Calculated properties

| Compound | Symmetry | Method | Remark | Formation energy [eV per atom] |
|---|---|---|---|---|
| Cd6S3Se2Te | P3m1, No. 156 | DFT-LDA | doubtful: it includes the strain energy of another functional's geometry | -0.54 |
| NiSi2Sr | R-3m, No. 166 | optB86b-vdW | - | -0.57 |
| kesterite Cu2GeMnS4 | - | GGA-PBEsol | - | -0.42 |
| Zr6NiGa2 | P-62m | MS2 | doubtful: it includes the strain energy of another functional's geometry | -0.45 |
| La3S2SeTe3Tl3 | Cm, No. 8 | rVV10 | doubtful: it includes the strain energy of another functional's geometry | -1.35 |
| In3AlAsSb3 | Pm | DFT-LDA | - | -0.11 |
| O4Tl3V | Imm2, No. 44 | DFT-LDA | - | -1.68 |
| CdPb2Se5Zn2 | R3m, No. 160 | HSE06 hybrid DFT | - | -0.61 |
| Au2BiNa4P | Amm2, No. 38 | DFT-LDA | - | -0.39 |
| NbNi2Zr2 | Immm, No. 71 | GGA-PBEsol | - | -0.24 |
| Fe3RuSi4 | Im-3m, No. 229 | RPA@r²SCAN | - | -0.32 |
| C3HfTi2 | P-3m1, No. 164 | AM05 | doubtful: it includes the strain energy of another functional's geometry | -0.58 |